Simulation summary

Q: What does PBEsol on HSE06 geometries give for Zr on Al's site next to Zr on Al's site in wurtzite AlN (P63mc) (charge -1, spin 1/2, about Cs symmetry, nucleus: Al with 4 N at 1.80 to 1.92 Å, 3.2 Å from the atom with the most spin, mean of 2 alike)?
A: The ²⁷Al quadrupolar coupling constant is -4.63 MHz and the ∫(ρ↑ − ρ↓) dV over the atom's Voronoi cell is 0.009 electrons.

Task: estimate the r2SCAN on HSE06 geometries result for Cl<sub>O</sub>–O<sub>i</sub> in corundum (Al<sub>2</sub>O<sub>3</sub>) (charge 0, spin 1/2, about C1 symmetry, nucleus: Al with 7 O at 1.87 to 2.18 Å, 1.95 Å from the atom with the most spin) (remark: this charge is never the stable one).
Answer: ²⁷Al quadrupolar coupling constant 2.75 MHz and ∫(ρ↑ − ρ↓) dV over the atom's Voronoi cell -0.007 electrons